Within DFT-PBEsol, CaTiPb2O6 [#99] (+0.75% biaxial strain in the (001) plane) is found to have a directionally averaged hole effective mass (harmonic mean) of 0.722 m_0, a strain energy of 0.515 meV atom⁻¹ and an average in-plane stress (tensile positive) of 0.712 GPa.
Within DFT (LDA), Sr2Al2O5 [#71] is found to have a directionally averaged hole effective mass (harmonic mean) of 1.641 m_0.
Ag2CdBr2I2 [#1] was studied in DFT (LDA), where its directionally averaged hole effective mass (harmonic mean) equals 0.463 m_0.
Within DFT-r2SCAN, BaAu2GeS2Se2 [#18] is found to have a directionally averaged hole effective mass (harmonic mean) of 0.537 m_0.
Sr3CoC3P2N [#6] was studied in DFT-PBEsol, where its directionally averaged hole effective mass (harmonic mean) equals 0.678 m_0.
Ra4SrTe5 [#166] (on the lattice of Ba4SrTe5) was studied in DFT-r2SCAN, where its directionally averaged hole effective mass (harmonic mean) equals 0.495 m_0.
CaSnO2 [Pmmn] was studied in DFT (LDA), where its directionally averaged hole effective mass (harmonic mean) equals 0.785 m_0.
Within DFT-PBEsol, Li2HgGeS2Se2 [Fmm2] (+2% biaxial strain in the (001) plane, other dimensions held) (remark: doubtful) is found to have a directionally averaged hole effective mass (harmonic mean) of 0.507 m_0.
Within DFT-PBEsol, Cs2SnPbSe6 [#1] (-2% biaxial strain in the (001) plane) (remark: doubtful) is found to have a directionally averaged hole effective mass (harmonic mean) of 1.614 m_0.
Ag2ZnSiSSe3 [#8] (+2.4% biaxial strain in the (001) plane, other dimensions held) was studied in DFT-PBEsol (remark: doubtful), where its directionally averaged hole effective mass (harmonic mean) equals 0.337 m_0.
Within DFT-PBEsol, a 2D slab of HfO2 is found to have a directionally averaged hole effective mass (harmonic mean) of 1.611 m_0 and an average in-plane Young's modulus of the sheet of 165.2 N/m.
Na2InBiI6 [#146] (-1% biaxial strain in the (0001) plane) was studied in GLLB-SC, where its directionally averaged hole effective mass (harmonic mean) equals 0.480 m_0.
Within DFT-PBEsol, Ca2TiO4 [#139] is found to have a directionally averaged hole effective mass (harmonic mean) of 1.347 m_0.
Cs2H2Te [#15] (+2% biaxial strain in the (010) plane) was studied in DFT-HSE06 (remark: doubtful), where its directionally averaged hole effective mass (harmonic mean) equals 2.026 m_0.
Within MGGAC, GaAl2As3 [#156] (+2.4% biaxial strain in the (0001) plane) is found to have a directionally averaged hole effective mass (harmonic mean) of 0.302 m_0.
Within DFT-PBEsol, zinc-blende CdS [F-43m] (+1.5% shear strain between [110] and [001]) is found to have a directionally averaged hole effective mass (harmonic mean) of 0.293 m_0, a strain energy of 0.457 meV atom⁻¹ and a shear component of the stress tensor of 0.395 GPa. Measurements on unstrained CdS (wurtzite, P63mc) find a hole mass of 0.8 m_e.